| compound | symmetry | system | theory | remark | result |
|---|---|---|---|---|---|
| FeTeSe | P213 | - | r2SCAN+rVV10 | - | elastic shear modulus 95 GPa; Young's modulus (Y) 223 GPa |
| Li2CdSiTe4 | I-42m | - | r2SCAN+rVV10 | - | B$_{0}$ 31 GPa |
| Mg$_{31}$CuO$_{32}$ | P4/mmm | - | DFT (r2SCAN) | - | elastic shear modulus 106 GPa; Young's modulus (Y) 261 GPa |
| Zr2SiN | P63/mmc | - | DFT (r2SCAN) | - | calculated density 6.03 g/cm³; E$_{hull}$ (compound itself excluded from the hull) 228 meV per atom; cohesive energy (E$_{coh}$) 6.45 eV per atom; total DOS at the Fermi energy 0.39 per eV per atom |
| Y2CdTe | Cmcm | - | DFT (r2SCAN) | the magnetic order is undecided | net magnetic moment μ 0.0 μB/atom |
| SrSI | C2/m | P on the S site | r2SCAN+rVV10, against HSE06's band edges | - | trap depth of the deepest defect level, relative to the nearest band edge 1.81 eV; donor transition level below the conduction band minimum 2.42 eV; dopant acceptor ionization energy E$_{A}$ − E$_{V}$ 1.87 eV |
| Mn$_{8}$CuY$_{7}$Te$_{8}$O$_{48}$ | P1 | - | r2SCAN+U | - | E$_{form}$ -2.1 eV per atom |
| PdSiSe$_{3}$ | C2/m | interstitial Ag | the study of a defect (r2SCAN+rVV10, against HSE06's band edges) | - | energy of formation of the defect with the Fermi energy at the gap centre, in the growth limit that favours it 0.83 eV; formation energy of the interstitial with the Fermi level at midgap, referenced to the pure element 0.68 eV |
| Lu$_{2}$Te$_{4}$O$_{11}$ | C2/c | face: (1 0 1) | a search for surface states (r2SCAN) | - | computed portion of the bandgap spanned by surface states 0.00 eV; computed energy by which filled surface states extend into the bandgap 0.00 eV; computed extent of unoccupied surface states into the band gap 0.00 eV |
| Ti$_{4}$ZnN$_{3}$(10-10) surface | P6$_{3}$/mmc | - | DFT (LDA) | - | surface energy γ 2.0 J m-2 |
| Nb$_{3}$NaO$_{6}$ | Immm | - | hybrid DFT (HSE06) | - | E$_{form}$ -2.6 eV per atom |
| Nb$_{4}$TaBa$_{2}$O$_{9}$ | P4/mmm | - | DFT (r2SCAN) | - | elastic shear modulus 117 GPa; Young's modulus (Y) 293 GPa |
| chalcopyrite zinc germanium phosphide | I-42d | - | an optimally tuned hybrid (PBE-based) | - | optimally tuned α$_{SR}$ 21.5 %; quadratic spread of the Wannier function used to tune the functional 3.05 Å² |
| pseudowollastonite-type SrGeO3 | C2/c | - | DD-RSH-CAM with spin-orbit coupling | - | computed difference between the lowest direct and fundamental band gaps (E$_{dir}$ − E$_{g}$) in DD-RSH-CAM 0.05 eV |
| HfMn$_{2}$S$_{6}$ | P-3m1 | - | r2SCAN+rVV10 | - | atomic volume 20 Å³/atom |
| MnMoAs$_{2}$ | P2$_{1}$/m | - | DFT (r2SCAN) | - | net magnetic moment μ 0.0 μB/atom |